Simulation summary

[r2SCAN+rVV10 with dielectric-dependent hybrid r2SCAN band edges] cubic CdSe(110) with a CdZnTe2(112) [zincblende (110)] overlayer, coincidence cell 2 (remark: not checked against measurements): hole barrier from the film into the substrate = 0.94 eV, electron barrier from the substrate into the film = 0.99 eV
[r2SCAN+rVV10 with HSE06 band edges] P63mc AlN(11-20) on F-43m AlP(110): hole barrier from the film into the substrate = -1.73 eV, electron barrier from the substrate into the film = 1.65 eV
[r2SCAN+rVV10 with HSE06 band edges] P(010) with a K2HgO2(001) overlayer: hole barrier from the film into the substrate = -0.49 eV, electron barrier from the substrate into the film = 2.40 eV
[HSE06] AgAlS2(101) with a MgGeP2(101) overlayer, coincidence cell 2 (remark: this method missed its lab check): hole barrier from the film into the substrate = 0.35 eV, electron barrier from the substrate into the film = -0.75 eV
[HSE06] ZnSiAs2(110) with a Ge(110) overlayer (remark: not checked against measurements): hole barrier from the film into the substrate = 0.79 eV, electron barrier from the substrate into the film = -0.19 eV
[r2SCAN+rVV10 with HSE06 band edges] RbAlF4(100) with a CdTe(100) overlayer: hole barrier from the film into the substrate = 5.78 eV, electron barrier from the substrate into the film = -2.59 eV
[r2SCAN+rVV10 with HSE06 band edges] CsCuO(100) with a triclinic HfZrO4(001) [baddeleyite (001)] overlayer: hole barrier from the film into the substrate = -2.38 eV, electron barrier from the substrate into the film = 0.80 eV
[r2SCAN+rVV10 with HSE06 band edges] Si2N2O(110) with a cubic HfO2(110) overlayer: hole barrier from the film into the substrate = -0.20 eV, electron barrier from the substrate into the film = -1.42 eV
[r2SCAN+rVV10 with HSE06 band edges] SrTa2O6(100) with a HgF2(110) overlayer: hole barrier from the film into the substrate = -1.11 eV, electron barrier from the substrate into the film = -3.43 eV
[r2SCAN+rVV10 with HSE06 band edges] AlP(110) with a ScNiBi(110) overlayer: hole barrier from the film into the substrate = 1.67 eV, electron barrier from the substrate into the film = -0.39 eV
[r2SCAN+rVV10 with HSE06 band edges] Nb2O5(001) with an AgCu2PS4(010) overlayer: hole barrier from the film into the substrate = 2.64 eV, electron barrier from the substrate into the film = 1.03 eV
[r2SCAN+rVV10 with dielectric-dependent hybrid r2SCAN band edges] ZnSnP2(101) with an AgInS2(101) overlayer, coincidence cell 2 (remark: this method missed its lab check): hole barrier from the film into the substrate = -0.47 eV, electron barrier from the substrate into the film = -0.49 eV
[r2SCAN+rVV10 with HSE06 band edges] AlF3(01-12) with a Sb2TeSe2(0001) overlayer: hole barrier from the film into the substrate = 8.35 eV, electron barrier from the substrate into the film = -1.89 eV
[r2SCAN+rVV10 with HSE06 band edges] RbPrSe2(10-14) with a BP(110) overlayer (remark: 4f levels left out): hole barrier from the film into the substrate = 0.97 eV, electron barrier from the substrate into the film = 0.41 eV
[r2SCAN+rVV10 with dielectric-dependent hybrid r2SCAN band edges] GaAs(110) with an InP(110) overlayer: hole barrier from the film into the substrate = -0.36 eV
[r2SCAN+rVV10 with HSE06 band edges] Fd-3m Ag2MoO4(111) on R-3m RbLuS2(0001): hole barrier from the film into the substrate = -0.69 eV, electron barrier from the substrate into the film = -0.42 eV